Calculated properties

formula & system & method & remark & ΔE for moving the solute from an interstitial site in bulk NiSi to the segregation site (negative = downhill) [eV] \\
\hline
interstitial B at the coincidence interface of Pnma NiSi(010) with Ta-terminated WC-type TaN(0001) & most stable interstitial site, one solute atom per 1.42 nm², matched at 5:19 surface cells, rotated by 7.4°, TaN strained by 3.5% and -3% & r2SCAN & not checked against measurements; an idealized interface, with no sites tried inside the TaN & -2.16 \\